First-principles data

Q: What does GGA-PBEsol give for the (11-20) surface of AlCu (space group P-6m2) (4.1 Å film)?
A: The density of states N(E) averaged over approximately E_F ± 0.2 eV is 0.437 states/eV per atom.

Task: estimate the GGA-PBE result for the GeMoSi(110) surface (space group I4mm) (t_film = 4.6 Å).
Answer: density of states N(E) averaged over approximately E_F ± 0.2 eV 0.701 states/eV per atom

Q: What does r²SCAN give for a (100)-oriented film of InPd₂Sb (about 8 Å thick, orientation given in the ordered crystal's axes, with aluminum in place of the outermost indium)?
A: The density of states N(E) averaged over approximately E_F ± 0.2 eV is 0.383 states/eV per atom.

Task: estimate the GGA-PBE result for the Hf₅N₆Zr(100) surface (space group C2/m) (t_film = 9.7 Å).
Answer: density of states N(E) averaged over approximately E_F ± 0.2 eV 0.376 states/eV per atom

Task: estimate the PW91 result for the O₄TaW(010) surface (space group Cmmm) (t_film = 14.2 Å).
Answer: density of states N(E) averaged over approximately E_F ± 0.2 eV 0.511 states/eV per atom

Task: estimate the GGA-PBEsol result for a (001) slab of osbornite (NTi) (t_film = 4.2 Å).
Answer: density of states N(E) averaged over approximately E_F ± 0.2 eV 0.539 states/eV per atom

Q: What does WC give for the CuOsZr₂(110) surface (space group P4/mmm) (t_film = 9.2 Å)?
A: The density of states N(E) averaged over approximately E_F ± 0.2 eV is 0.779 states/eV per atom.

Task: estimate the r²SCAN result for the Ga-I(010) surface (t_film = 3.9 Å) (remark: doubtful).
Answer: density of states N(E) averaged over approximately E_F ± 0.2 eV 0.340 states/eV per atom